Calculated properties

r2SCAN run on Zn₅CdS₆ (Pmm2, No. 25) finished: lowest ω_opt(Γ) (< 0 if imaginary) = 49.21 cm-1, average lattice thermal conductivity at 300 K = 14.23 W/mK, isotropic average of the lattice thermal conductivity tensor at 300 K in the absence of isotopic disorder = 15.06 W/mK
PBEsol run on FeNaI₄ (I4̄, No. 82) finished: cell volume per atom = 42.7 Å³/atom
HSE12 run on A15 IrMo₃, uniaxial strain ε = -1% along [111] finished: electronic DOS in a window of about ±0.2 eV centered on the Fermi energy = 0.693 states/eV per atom, E_strain = 1.341 meV atom⁻¹, uniaxial tensile stress (negative in compression) = -2.743 GPa
HSE06 run on MgHf2Au3 (P4/mmm), at 2.5 GPa finished: electronic DOS in a window of about ±0.2 eV centered on the Fermi energy = 0.610 states/eV per atom
LDA run on Ga₃NAs₂ (I4̄m2, No. 119), (001) biaxial strain, ε = +1.5% finished: cell volume per atom = 18.3 Å³/atom
PBEsol run on ordered In₀.₅Al₀.₅P₀.₅As₀.₅ (P3m1, No. 156) finished: lowest ω_opt(Γ) (< 0 if imaginary) = 40.95 cm-1
r2SCAN run on CaO2 (C2/c), -1.5% biaxial strain in the (001) plane finished: calculated lowest direct bandgap = 3.562 eV
PBEsol run on BiZrLaO₆ (P312, No. 149) finished: electron effective mass = 0.58 mₑ
HLE16 run on ordered Cs₀.₅Rb₀.₅NaZr₀.₅Ti₀.₅O₃ (Amm2, No. 38) finished: mean electronic dielectric constant ε∞ = 2.918, zero-frequency electronic refractive index (directional average) = 1.708
HSE06 run on Zn₃Mg₂Ca (P4/mmm, No. 123) finished: cell volume per atom = 20.3 Å³/atom
r2SCAN run on Ge₉Sn₅ (R3m, No. 160) (remark: metallic, and in good metals electrons carry most of the heat; the lattice part leaves out scattering by electrons, so may be too high) finished: lowest ω_opt(Γ) (< 0 if imaginary) = 29.47 cm-1, average lattice thermal conductivity at 300 K = 20.34 W/mK, κph(300 K) perpendicular to the c axis = 22.32 W/mK, isotropic average of the lattice thermal conductivity tensor at 300 K in the absence of isotopic disorder = 22.01 W/mK
r2SCAN run on Bi₂La₂O₄SeS (Pm, No. 6) finished: electron effective mass = 0.97 mₑ
PBEsol run on BiNaS₂ (R3̄m, No. 166), in the NaBiSe₂ lattice finished: low-frequency dielectric constant = 96.6
LDA run on AgSc3As2Se2 (P-4m2) finished: directional harmonic mean hole mass ⟨1/mh*⟩⁻¹ = 0.933 mₑ
LAK run on tetragonal NbYO₄ (I4₁/a, No. 88) (remark: doubtful: it includes the strain energy of another functional's geometry) finished: ΔHf = -3.59 eV per atom
PBEsol run on Pd7Li (Fm-3m) finished: electronic DOS in a window of about ±0.2 eV centered on the Fermi energy = 1.482 states/eV per atom